InHg (R-3m) (-2.25% biaxial strain in the (0001) plane, other dimensions held) was studied in DFT (PBEsol), where its D(E) averaged from about 0.2 eV below to about 0.2 eV above EF equals 0.426 states/eV per atom and its avg. Fermi velocity vF equals 12.36 10⁵ m/s. Within WC, NiAs-type PtSb (started as P63/mmc) is found to have a D(E) averaged from about 0.2 eV below to about 0.2 eV above EF of 0.463 states/eV per atom and an avg. Fermi velocity vF of 7.903 10⁵ m/s. Sb2S3 (antimony trisulfide) (C2/m) (+1.5% biaxial strain in the (001) plane) was studied in vdW-DF-C09, where its energy relative to the unstrained structure equals 2.514 meV/atom and its mean biaxial stress (tension positive) equals 1.087 GPa. In2GeSiO7 (Cm) was studied in MACE-MPA-0 (machine-learned potential), where its volume equals 12.9 Å³ per atom. Cd2ZnS3 (I-4m2) (+2% uniaxial strain along [100]) was studied in r2SCAN meta-GGA, where its volume equals 23.5 Å³ per atom. In3NSb2 (P3m1) was studied in DFT (PBEsol), where its volume equals 27.6 Å³ per atom. Within r2SCAN+rVV10, Cd2TeSe (P4mm) is found to have a D(E) averaged from about 0.4 eV below to about 0.4 eV above EF of 0.149 states/eV per atom. Within r2SCAN+D4+SOC, BiLiMg (P4/nmm) is found to have a D(E) averaged from about 0.2 eV below to about 0.2 eV above EF of 0.188 states/eV per atom. Within PW91, Ag2LaLi (P4/mmm) (remark: without LO-TO splitting) is found to have a maximum zone-center phonon frequency (no LO-TO splitting) of 218 cm⁻¹. CuCoTe4 (P21/c) was studied in DFT-LDA, where its volume equals 21.1 Å³ per atom. TiNbHf2O8 (P-42m) was studied in DFT (PBE) (remark: doubtful: the run may have ended in a false, metastable or unconverged electronic or spin state), where its net spin moment equals 0.00 Bohr magnetons per atom. Within DFT (PBEsol), B3AlP2As2 (Cm) is found to have a ρ of 3.862 g cm⁻³, an average nearest-neighbour interatomic distance of 2.054 Å, a lattice parameter a of 11.42 Å, a unit cell dimension b of 3.402 Å, a cell parameter along the c axis of 6.086 Å and a conventional-cell β of 99.49 deg. ZnSnO2 (Cm) (at 12 GPa) was studied in PET-OMat-S (machine-learned potential), where its volume equals 13.5 Å³ per atom. Within r2SCAN+rVV10, hexagonal cesium magnesium chloride (P63/mmc) (+1.5% uniaxial strain along [0001], other dimensions held) is found to have an effective mass of electrons of 0.37 m_0. Within DFT (PBE), a sheet of Bi2Te3 is found to have a calculated Eg^dir of 1.274 eV. Within DFT (PBE), PtV6Si (Pm-3) is found to have a min. optical phonon freq. at Γ (imag. as negative) of 120.2 cm⁻¹. Ga2AlAs2Sb (Imm2) was studied in r2SCAN meta-GGA, where its hole effective mass (harmonic mean over directions) equals 0.139 m_0. Within DFT (PBEsol), SnGeO4 (Cmmm) (at 7.5 GPa) is found to have a longest Ge bond length in the first coordination shell of 1.929 Å and a relative change in volume ΔV/V0 of -3.183 %. When WC (hexagonal, P-6m2) is measured, the formation enthalpy is -38.1 kJ/mol (298 K, error above 10%). WC (tungsten carbide) (P63mc) was studied in DFT (PBEsol), where its ΔEf equals 0.48 eV per atom. Within DFT (PBE), TaZrHfN3 (P21/m) is found to have a calculated band gap Eg of 0.00 eV. V3Nb3As2 (R32) (+0.8% uniaxial strain along [11-20]) was studied in DFT (PBE), where its lattice parameter a equals 7.012 Å, its cell parameter along the c axis equals 8.550 Å, its ρ equals 7.914 g cm⁻³, its average nearest-neighbour interatomic distance equals 2.539 Å, its minimum first-shell distance around As equals 2.718 Å and its longest As bond length in the first coordination shell equals 2.814 Å. SnCs4GeCl12 (R-3m) was studied in PET-OMat-S (machine-learned potential), where its bulk modulus B equals 9 GPa. Ta2O5 (tantalum pentoxide) (C2/m) (+1.6% uniaxial strain along [010], other dimensions held) was studied in DFT (PBEsol), where its energy relative to the unstrained structure equals 2.874 meV/atom and its tension-positive uniaxial stress equals 3.423 GPa. Within MACE-MPA-0 (machine-learned potential), Hf4ZrC2N3 (Imm2) (-0.5% biaxial strain in the (001) plane) is found to have a volume of 12.0 Å³ per atom. Within PET-OMat-S (machine-learned potential), TiMg2GeO6 (R3) (at 15 GPa) is found to have a volume of 9.5 Å³ per atom. NiCoFe2 (P2/m) was studied in DFT (PBEsol), where its D(E) averaged from about 0.2 eV below to about 0.2 eV above EF equals 0.963 states/eV per atom, its avg. Fermi velocity vF equals 2.669 10⁵ m/s, its spin polarisation in the vicinity of the Fermi level equals -67.66 % and its maximum local spin moment equals 2.675 μB. Within DFT (PBEsol), InCuAgRu (Pmmm) is found to have a volume of 15.3 Å³ per atom. Within r2SCAN meta-GGA, GaCu2 (I4/mmm) (remark: doubtful) is found to have a cell parameter along the c axis of 8.097 Å. CaAu5 (F-43m) was studied in CHGNet 0.3.0 (machine-learned potential), where its volume equals 20.4 Å³ per atom. Within PET-MAD-S 1.6 (machine-learned potential), Zr3Mo3C2N4 (P3m1) (remark: without LO-TO splitting) is found to have a maximum zone-center phonon frequency (no LO-TO splitting) of 624 cm⁻¹. AlBN2 (P3m1) (at 4 GPa) was studied in revPBE, where its calculated band gap Eg equals 4.23 eV. Within PBE+U, Cr2CdSr2O7 (C2/c) is found to have a volume of 16.4 Å³ per atom.